Simulation summary

Crystal, Symmetry, Case, Functional, Remark, ²⁷Al isotropic hyperfine coupling constant [MHz], ²⁷Al dipolar hyperfine coupling b (A∥ = a_iso + 2b) [MHz]
wurtzite AlN, P63mc, "Ca on Al's site next to Ti on Al's site, charge -1, spin 1/2, about Cs symmetry, nucleus: Al with 4 N at 1.86 to 1.90 Å, 3.15 Å from the atom with the most spin, mean of 2 alike", DD-PBE0 on HSE06 geometries, the isotropic part lacks core polarization, 13.9, 1.03